According to DFT-PBEsol, Rh₂RuTi₃ (P4/mmm) (remark: doubtful: two programs disagree under PBEsol) has a refractive index n (λ = 589 nm) of 4.007 and an extinction coefficient at 589 nm of 2.665.